Computed values

At the RPBE level, the interstitially C-doped (2 -3 5)/(-1 0 -1) asymmetric GB (104°) in the MnP-type phase of NiSi (site at rank 133 of 147 in descending stability according to a machine-learned interatomic potential, solute atoms per area 0.79 nm⁻²) (remark: not checked against measurements; may depend on the cell's size) shows an energy of segregation from the most favourable site in bulk NiSi (negative if exothermic) of 0.21 eV.